Computed values

formula	symmetry	method	result
Al₃Ga₄Zn₂Ni₉	#157	r²SCAN	formation enthalpy -0.4 eV atom⁻¹
Sn₁₆Al₃₁AgTe₁₆	#3	HSEsol	volume per atom 29 Å³ per atom